Relaxed structures from a DFT study of interstitial Ni at the 90° Shockley partial in Ge (Fd-3m)

They can include metastable forms and reference structures, such as a clean host or a free molecule. Learned potentials proposed many of the starting structures, and made any amorphous part.

The defect in the dipole's cell (Ge576Ni, charge -2), relaxed in r2SCAN:
577
Lattice="19.6782 -19.7375 0.0104 21.9969 19.7375 -0.0297 0 0 16.0607" pbc="T T T"
Ge 20.51 -16.86 0.017
Ge 22.789 -16.022 0.014
Ge 15.746 -13.562 0.014
Ge 22.696 -13.565 0.009
Ge 18.06 -12.737 0.011
Ge 24.973 -12.7 0.006
Ge 11.008 -10.307 0.011
Ge 18.023 -10.27 0.009
Ge 24.941 -10.26 0.002
Ge 20.343 -9.451 0.005
Ge 20.37 -6.989 0.006
Ge 8.612 -6.152 0.009
Ge 15.728 -6.161 0.001
Ge 22.692 -6.165 0
Ge 29.551 -6.223 0.011
Ge 29.574 -3.794 0.024
Ge 36.293 -3.761 0.009
Ge 8.528 -3.675 -0.001
Ge 15.829 -3.691 0.001
Ge 22.794 -3.704 -0.001
Ge 3.833 -2.884 0.022
Ge 18.2 -2.879 0.001
Ge 25.119 -2.879 -0.01
Ge 18.513 -0.426 0.007
Ge 1.153 0.413 0.032
Ge 20.847 0.414 -0.011
Ge 7.677 2.916 -0.005
Ge 21.154 2.867 -0.001
Ge 35.519 2.857 0.001
Ge 14.358 3.021 0.017
Ge 30.64 3.537 0.008
Ge 23.505 3.69 0
Ge 37.833 3.708 -0.003
Ge 16.66 3.769 0.003
Ge 30.663 6.05 0.006
Ge 16.72 6.207 0.005
Ge 23.614 6.153 -0.003
Ge 33.007 6.926 -0.007
Ge 19.027 7.01 -0.002
Ge 25.96 6.957 0
Ge 25.985 9.429 -0.004
Ge 12.156 9.466 -0.014
Ge 19.045 9.459 0.001
Ge 28.32 10.246 0.007
Ge 14.451 10.277 0.023
Ge 21.352 10.279 -0.007
Ge 21.314 12.736 -0.007
Ge 28.291 12.726 -0.005
Ge 16.703 13.535 -0.004
Ge 23.621 13.559 -0.01
Ge 23.526 16.019 -0.009
Ge 18.879 16.841 -0.001
Ge 31.853 -2.95 0.108
Ge 3.513 -0.417 0.082
Ge 7.955 0.446 0.072
Ge 14.414 12.714 0.059
Ge 13.918 0.643 0.275
Ge 31.843 -0.528 0.545
Ge 11.603 0.65 1.308
Ge 11.044 3.003 1.843
Ge 12.196 -6.089 1.943
Ge 12.231 -3.583 1.875
Ge 34.955 -0.514 1.853
Ge 24.332 0.39 1.941
Ge 8.72 7.074 1.937
Ge 17.051 -16.856 2.03
Ge 19.343 -16.02 2.025
Ge 19.238 -13.562 2.018
Ge 26.129 -13.526 1.998
Ge 14.532 -12.769 2.02
Ge 21.538 -12.737 2.014
Ge 14.52 -10.283 2.011
Ge 21.499 -10.28 2.01
Ge 28.379 -10.241 1.981
Ge 16.85 -9.451 2.018
Ge 30.693 -9.479 2.002
Ge 9.842 -9.45 2.023
Ge 23.799 -9.446 2.011
Ge 30.678 -7.059 2.011
Ge 16.88 -6.975 2.021
Ge 23.821 -6.997 2.009
Ge 9.843 -6.938 2.011
Ge 19.22 -6.164 2.015
Ge 26.125 -6.181 2
Ge 5.035 -3.696 2.036
Ge 19.325 -3.699 2.019
Ge 26.208 -3.734 1.998
Ge 35.171 -2.953 2.027
Ge 21.67 -2.874 2.007
Ge 28.504 -2.929 2.028
Ge 7.356 -2.831 2.044
Ge 14.674 -2.819 1.987
Ge 28.897 -0.506 1.969
Ge 21.96 -0.42 1.99
Ge 17.486 0.423 2.038
Ge 39.4 0.418 2
Ge 31.761 2.658 2.048
Ge 24.67 2.843 1.991
Ge 4.271 2.884 2.016
Ge 17.718 2.881 2.014
Ge 27.072 3.616 1.983
Ge 34.159 3.571 1.989
Ge 20.042 3.704 2.009
Ge 6.514 3.768 1.981
Ge 13.272 3.901 1.997
Ge 27.14 6.101 1.991
Ge 34.206 6.078 1.992
Ge 20.147 6.162 2.005
Ge 13.3 6.307 2.009
Ge 29.506 6.893 2.03
Ge 15.608 7.045 2.012
Ge 22.47 6.987 2.002
Ge 29.513 9.402 2.008
Ge 15.607 9.475 2.022
Ge 22.501 9.45 2.003
Ge 17.901 10.289 2.007
Ge 24.825 10.27 2.001
Ge 17.859 12.734 2.007
Ge 24.796 12.739 2.001
Ge 20.152 13.555 2
Ge 27.117 13.571 2.003
Ge 20.055 16.005 1.996
Ge 22.335 16.845 1.995
Ge 22.041 19.311 1.995
Ge 32.951 -6.202 2.088
Ge 15.173 -0.386 2.083
Ge 4.681 0.432 2.091
Ge 32.889 -3.762 2.154
Ge 7.093 -0.358 2.198
Ni 30.957 0.322 2.391
Ge 33.076 0.618 3.018
Ge 11.739 -0.359 3.609
Ge 11.128 -2.769 3.91
Ge 27.662 0.324 3.91
Ge 36.045 0.349 3.902
Ge 9.889 3.858 3.863
Ge 9.876 6.282 3.921
Ge 20.519 -16.855 4.034
Ge 22.796 -16.014 4.033
Ge 15.744 -13.586 4.021
Ge 22.694 -13.563 4.023
Ge 18.057 -12.751 4.025
Ge 24.979 -12.73 4.016
Ge 11.008 -10.318 4.028
Ge 18.024 -10.284 4.02
Ge 24.937 -10.287 4.013
Ge 20.343 -9.462 4.019
Ge 27.228 -9.464 3.996
Ge 13.334 -9.434 4.007
Ge 20.371 -7 4.018
Ge 27.225 -7.039 4.007
Ge 13.349 -6.929 3.986
Ge 29.531 -6.295 4.015
Ge 22.688 -6.17 4.016
Ge 8.682 -6.065 4.03
Ge 15.709 -6.132 4.026
Ge 29.542 -3.894 4.019
Ge 22.79 -3.714 4.013
Ge 36.328 -3.743 4.035
Ge 15.784 -3.65 4.035
Ge 8.669 -3.542 4.024
Ge 3.802 -2.892 4.034
Ge 18.177 -2.864 4.028
Ge 25.107 -2.892 4.006
Ge 3.486 -0.426 4.039
Ge 25.341 -0.439 3.992
Ge 38.371 -0.443 4.035
Ge 1.16 0.419 4.019
Ge 20.863 0.412 4.031
Ge 28.186 2.753 4.015
Ge 35.49 2.797 3.962
Ge 14.294 2.908 3.98
Ge 21.167 2.867 4.011
Ge 7.626 3.015 4.016
Ge 16.606 3.715 4.016
Ge 23.52 3.688 3.995
Ge 37.811 3.68 3.997
Ge 16.698 6.17 4.017
Ge 23.627 6.156 4.002
Ge 33.002 6.911 3.997
Ge 19.009 6.986 4.01
Ge 25.976 6.963 3.993
Ge 12.163 7.08 4.013
Ge 19.034 9.439 4.009
Ge 26.005 9.444 4.001
Ge 12.154 9.499 4.019
Ge 14.461 10.277 4.03
Ge 21.341 10.267 4.011
Ge 28.346 10.278 4.007
Ge 21.305 12.725 4.01
Ge 28.339 12.778 4.003
Ge 16.717 13.548 4.02
Ge 23.609 13.549 4.007
Ge 23.505 16.008 4.005
Ge 18.922 16.833 4.014
Ge 18.492 -0.41 4.086
Ge 14.033 0.445 4.062
Ge 30.641 3.486 4.08
Ge 30.659 6.019 4.058
Ge 14.436 12.706 4.054
Ge 31.743 -2.93 4.188
Ge 8.057 0.626 4.302
Ge 31.115 -0.557 4.58
Ge 10.365 0.641 5.345
Ge 28.874 -0.628 5.795
Ge 34.922 -0.439 5.929
Ge 10.926 2.983 5.871
Ge 17.04 -16.862 6.04
Ge 19.337 -16.027 6.045
Ge 19.234 -13.568 6.037
Ge 26.127 -13.511 6.038
Ge 14.554 -12.752 6.023
Ge 21.535 -12.743 6.034
Ge 14.526 -10.272 6.012
Ge 21.492 -10.288 6.03
Ge 28.386 -10.255 5.998
Ge 9.837 -9.453 6.032
Ge 16.857 -9.452 6.024
Ge 23.793 -9.461 6.021
Ge 30.685 -9.453 6.034
Ge 16.886 -6.982 6.022
Ge 23.808 -7.015 6.024
Ge 30.677 -7.032 6.038
Ge 9.841 -6.947 6.035
Ge 19.225 -6.17 6.024
Ge 26.109 -6.208 6.016
Ge 12.188 -6.095 6.009
Ge 26.166 -3.775 6.02
Ge 5.017 -3.717 6.03
Ge 19.332 -3.708 6.024
Ge 12.217 -3.592 5.986
Ge 28.459 -3.01 6.004
Ge 21.677 -2.878 6.022
Ge 35.167 -2.909 6.026
Ge 7.318 -2.828 6.021
Ge 21.966 -0.425 6.036
Ge 24.295 0.412 6.01
Ge 39.465 0.425 6.027
Ge 4.276 2.896 6.031
Ge 17.704 2.875 6.026
Ge 24.64 2.863 6.013
Ge 34.318 3.641 6.007
Ge 13.235 3.746 5.997
Ge 20.038 3.697 6.016
Ge 27.022 3.658 5.991
Ge 6.524 3.792 6.044
Ge 27.117 6.131 6.011
Ge 34.234 6.12 6.001
Ge 13.27 6.192 6.003
Ge 20.144 6.16 6.017
Ge 29.474 6.936 6.023
Ge 15.574 7.003 6.022
Ge 22.472 6.977 6.011
Ge 8.735 7.05 5.956
Ge 15.589 9.446 6.034
Ge 22.5 9.441 6.015
Ge 29.501 9.428 6.022
Ge 17.894 10.258 6.017
Ge 24.824 10.256 6.01
Ge 17.864 12.702 6.014
Ge 24.79 12.724 6.011
Ge 20.153 13.546 6.022
Ge 27.109 13.553 6.01
Ge 20.065 15.999 6.023
Ge 22.347 16.845 6.021
Ge 22.114 19.32 6.031
Ge 32.972 -6.239 6.075
Ge 32.935 -3.815 6.112
Ge 14.627 -2.815 6.067
Ge 6.81 -0.388 6.13
Ge 4.508 0.427 6.074
Ge 17.313 0.43 6.095
Ge 32.004 2.747 6.093
Ge 14.889 -0.347 6.203
Ge 32.586 0.316 6.348
Ge 10.231 -0.391 7.622
Ge 10.848 -2.806 7.917
Ge 27.876 0.336 7.855
Ge 36.037 0.369 7.934
Ge 9.892 3.843 7.912
Ge 22.798 -16.017 8.05
Ge 15.736 -13.573 8.04
Ge 22.703 -13.56 8.041
Ge 18.054 -12.742 8.043
Ge 24.98 -12.692 8.038
Ge 11.006 -10.313 8.04
Ge 18.019 -10.275 8.039
Ge 24.949 -10.25 8.032
Ge 13.341 -9.464 8.021
Ge 20.34 -9.454 8.037
Ge 27.25 -9.43 8.007
Ge 13.372 -6.974 7.999
Ge 20.367 -6.991 8.038
Ge 27.267 -6.991 8.02
Ge 15.725 -6.164 8.031
Ge 22.689 -6.167 8.032
Ge 29.574 -6.185 8.042
Ge 8.609 -6.15 8.038
Ge 36.314 -3.788 8.011
Ge 8.527 -3.673 8.031
Ge 15.826 -3.693 8.032
Ge 22.789 -3.706 8.036
Ge 29.602 -3.74 8.041
Ge 18.196 -2.881 8.032
Ge 25.117 -2.881 8.022
Ge 18.509 -0.426 8.041
Ge 25.469 -0.433 7.971
Ge 38.35 -0.436 8.007
Ge 20.84 0.415 8.021
Ge 28.198 2.797 7.976
Ge 35.528 2.809 8.024
Ge 7.677 2.916 8.026
Ge 21.151 2.868 8.028
Ge 14.358 3.02 8.045
Ge 30.625 3.555 8.021
Ge 23.502 3.693 8.022
Ge 37.83 3.697 8.027
Ge 16.659 3.77 8.03
Ge 30.648 6.063 8.021
Ge 16.72 6.208 8.031
Ge 23.611 6.155 8.026
Ge 9.868 6.265 7.964
Ge 32.998 6.916 8.005
Ge 12.166 7.04 8.006
Ge 19.027 7.01 8.026
Ge 25.957 6.958 8.021
Ge 25.984 9.429 8.024
Ge 12.159 9.461 8.012
Ge 19.045 9.459 8.029
Ge 28.317 10.248 8.03
Ge 14.456 10.266 8.046
Ge 21.353 10.275 8.025
Ge 21.316 12.731 8.029
Ge 28.289 12.728 8.024
Ge 16.716 13.515 8.016
Ge 23.623 13.555 8.024
Ge 23.528 16.015 8.027
Ge 18.893 16.832 8.02
Ge 20.521 -16.857 8.055
Ge 3.834 -2.885 8.058
Ge 3.531 -0.417 8.134
Ge 1.182 0.418 8.1
Ge 7.954 0.447 8.104
Ge 14.426 12.699 8.073
Ge 31.916 -2.974 8.168
Ge 13.918 0.643 8.304
Ge 32.486 -0.628 8.673
Ge 11.602 0.65 9.337
Ge 34.783 -0.625 9.769
Ge 12.229 -3.582 9.905
Ge 11.044 3.003 9.872
Ge 19.237 -13.562 10.048
Ge 26.131 -13.528 10.029
Ge 14.502 -12.805 10.045
Ge 21.539 -12.735 10.045
Ge 14.498 -10.307 10.039
Ge 21.502 -10.277 10.041
Ge 28.378 -10.247 10.01
Ge 16.835 -9.47 10.049
Ge 30.691 -9.492 10.028
Ge 9.837 -9.447 10.049
Ge 23.804 -9.44 10.041
Ge 30.679 -7.074 10.033
Ge 23.829 -6.989 10.038
Ge 9.841 -6.936 10.04
Ge 19.21 -6.174 10.047
Ge 26.139 -6.169 10.029
Ge 12.193 -6.089 9.972
Ge 26.225 -3.715 10.029
Ge 35.213 -3.016 10.042
Ge 21.659 -2.878 10.04
Ge 14.67 -2.819 10.017
Ge 28.775 -0.451 9.974
Ge 21.94 -0.421 10.028
Ge 24.306 0.402 9.977
Ge 39.37 0.412 10.041
Ge 4.276 2.883 10.05
Ge 17.716 2.885 10.043
Ge 24.652 2.853 10.021
Ge 34.17 3.515 10.019
Ge 27.052 3.633 10.012
Ge 20.04 3.706 10.038
Ge 6.518 3.768 10.013
Ge 13.274 3.9 10.026
Ge 34.157 6.039 10.014
Ge 27.128 6.115 10.022
Ge 20.144 6.165 10.036
Ge 13.301 6.305 10.038
Ge 29.493 6.908 10.048
Ge 15.609 7.041 10.041
Ge 22.468 6.988 10.034
Ge 8.72 7.069 9.967
Ge 22.499 9.45 10.037
Ge 29.506 9.413 10.034
Ge 17.902 10.286 10.039
Ge 24.824 10.268 10.032
Ge 17.859 12.73 10.039
Ge 24.796 12.736 10.035
Ge 20.15 13.555 10.035
Ge 27.116 13.57 10.034
Ge 20.047 16.006 10.03
Ge 22.33 16.842 10.03
Ge 22.024 19.306 10.044
Ge 17.05 -16.86 10.055
Ge 19.344 -16.019 10.058
Ge 16.868 -6.989 10.051
Ge 32.967 -6.277 10.124
Ge 5.036 -3.698 10.07
Ge 19.314 -3.705 10.052
Ge 28.54 -2.915 10.061
Ge 7.357 -2.831 10.077
Ge 15.169 -0.386 10.113
Ge 4.697 0.434 10.135
Ge 17.479 0.426 10.068
Ge 31.698 2.753 10.109
Ge 15.609 9.469 10.05
Ge 32.946 -3.857 10.174
Ge 7.102 -0.358 10.235
Ge 31.076 0.344 10.392
Ge 11.74 -0.359 11.639
Ge 11.128 -2.768 11.94
Ge 35.752 0.343 11.885
Ge 9.892 3.855 11.895
Ge 15.727 -13.59 12.049
Ge 24.981 -12.73 12.046
Ge 24.939 -10.286 12.043
Ge 20.34 -9.464 12.048
Ge 27.23 -9.465 12.025
Ge 13.331 -9.437 12.038
Ge 20.37 -7.001 12.047
Ge 27.229 -7.038 12.036
Ge 13.346 -6.931 12.015
Ge 29.539 -6.307 12.036
Ge 22.689 -6.168 12.044
Ge 29.557 -3.902 12.048
Ge 22.791 -3.711 12.04
Ge 25.112 -2.887 12.033
Ge 25.337 -0.429 12.016
Ge 38.175 -0.436 11.994
Ge 27.66 0.361 11.976
Ge 35.486 2.818 12.006
Ge 14.294 2.91 12.011
Ge 21.161 2.87 12.043
Ge 7.629 3.013 12.047
Ge 16.605 3.717 12.048
Ge 23.514 3.692 12.033
Ge 37.809 3.678 12.02
Ge 16.697 6.172 12.05
Ge 23.623 6.159 12.036
Ge 9.876 6.277 11.951
Ge 32.996 6.916 12.033
Ge 19.008 6.989 12.044
Ge 25.973 6.965 12.032
Ge 12.163 7.073 12.043
Ge 19.032 9.442 12.045
Ge 26.004 9.446 12.034
Ge 12.153 9.49 12.047
Ge 21.339 10.269 12.044
Ge 28.343 10.28 12.039
Ge 21.301 12.727 12.045
Ge 28.339 12.779 12.034
Ge 23.607 13.547 12.039
Ge 23.501 16.005 12.037
Ge 18.894 16.848 12.04
Ge 20.519 -16.855 12.064
Ge 22.796 -16.014 12.063
Ge 22.695 -13.563 12.052
Ge 18.048 -12.757 12.053
Ge 11.003 -10.313 12.053
Ge 18.019 -10.289 12.05
Ge 8.682 -6.064 12.06
Ge 15.706 -6.135 12.056
Ge 36.321 -3.764 12.081
Ge 15.778 -3.652 12.065
Ge 8.67 -3.543 12.055
Ge 3.8 -2.894 12.065
Ge 18.169 -2.865 12.059
Ge 3.484 -0.428 12.071
Ge 18.48 -0.41 12.117
Ge 1.157 0.419 12.052
Ge 14.031 0.447 12.093
Ge 20.847 0.416 12.065
Ge 28.159 2.797 12.058
Ge 30.603 3.572 12.143
Ge 30.639 6.073 12.093
Ge 14.465 10.251 12.068
Ge 14.441 12.672 12.102
Ge 16.711 13.531 12.058
Ge 31.787 -3.001 12.187
Ge 8.066 0.626 12.335
Ge 31.22 -0.644 12.685
Ge 10.37 0.641 13.378
Ge 28.917 -0.651 13.796
Ge 10.928 2.984 13.903
Ge 14.526 -10.27 14.043
Ge 28.383 -10.259 14.028
Ge 26.114 -6.204 14.043
Ge 12.188 -6.096 14.039
Ge 26.171 -3.767 14.046
Ge 12.217 -3.592 14.015
Ge 28.477 -3.034 14.035
Ge 21.676 -2.877 14.049
Ge 34.858 -0.457 14.008
Ge 24.299 0.411 14.045
Ge 39.357 0.409 13.999
Ge 24.636 2.863 14.049
Ge 13.237 3.748 14.029
Ge 20.036 3.698 14.05
Ge 34.308 3.667 14.04
Ge 34.228 6.14 14.039
Ge 13.269 6.194 14.037
Ge 20.143 6.16 14.05
Ge 8.733 7.047 13.985
Ge 22.47 6.978 14.046
Ge 22.499 9.441 14.046
Ge 24.824 10.256 14.044
Ge 24.79 12.724 14.041
Ge 27.109 13.551 14.041
Ge 22.335 16.847 14.047
Ge 22.046 19.316 14.023
Ge 17.021 -16.864 14.066
Ge 19.324 -16.033 14.067
Ge 19.229 -13.572 14.063
Ge 26.125 -13.513 14.068
Ge 14.554 -12.748 14.058
Ge 21.532 -12.746 14.061
Ge 21.492 -10.288 14.059
Ge 9.837 -9.452 14.065
Ge 16.858 -9.451 14.055
Ge 23.794 -9.46 14.05
Ge 30.683 -9.462 14.062
Ge 16.886 -6.981 14.051
Ge 23.81 -7.012 14.052
Ge 30.67 -7.044 14.07
Ge 9.841 -6.947 14.062
Ge 32.965 -6.254 14.11
Ge 19.226 -6.169 14.053
Ge 5.018 -3.719 14.06
Ge 19.332 -3.707 14.051
Ge 35.15 -2.919 14.069
Ge 7.319 -2.829 14.05
Ge 14.625 -2.816 14.098
Ge 21.967 -0.423 14.057
Ge 4.513 0.427 14.098
Ge 17.308 0.431 14.128
Ge 31.986 2.791 14.112
Ge 4.276 2.895 14.06
Ge 17.703 2.875 14.058
Ge 27.017 3.658 14.057
Ge 6.524 3.79 14.073
Ge 27.117 6.132 14.051
Ge 29.473 6.943 14.081
Ge 15.574 7.001 14.06
Ge 15.589 9.442 14.078
Ge 29.499 9.434 14.056
Ge 17.891 10.261 14.055
Ge 17.857 12.707 14.058
Ge 20.142 13.559 14.051
Ge 20.048 16.016 14.054
Ge 32.923 -3.833 14.16
Ge 6.813 -0.389 14.158
Ge 14.885 -0.346 14.234
Ge 32.566 0.38 14.413
Ge 10.233 -0.392 15.653
Ge 10.85 -2.807 15.948
Ge 27.935 0.284 15.93
Ge 9.892 3.844 15.943
Ge 27.239 -9.444 16.036
Ge 13.375 -6.971 16.029
Ge 25.504 -0.435 15.984
Ge 38.329 -0.428 16.038
Ge 36.026 0.423 15.951
Ge 28.22 2.758 16.014
Ge 9.867 6.266 15.995
Ge 12.165 7.044 16.038
Ge 13.345 -9.46 16.055
Ge 27.247 -7.01 16.052
